Simulation summary

Q: What does MS2 give for hexagonal TiB₂ (at 2.5 GPa)?
A: The density of states within about 0.2 eV of the Fermi level is 0.127 states/eV per atom.

In the lab, SrO (Fm-3m) shows a smallest direct gap of 5.79 eV (NaCl structure, 2 K, at X).
Task: estimate the GW (G0W0@PBE) result for B1 SrO.
Answer: calculated smallest direct gap 5.037 eV